First-principles data

Within DFT (r2SCAN), the (130) surface of NaSbO3 [Ima2] is found to have a valence band maximum below the vacuum level of 6.59 eV.
SC16 gallium arsenide [Pa$\bar{3}$, cubic] was studied in DFT (r2SCAN), where its shear modulus equals 52 GPa and its Young's modulus equals 124 GPa. Experimentally, GaAs (F-43m) has a shear modulus of 46.6 GPa and a Young's modulus of 119 GPa (single crystal).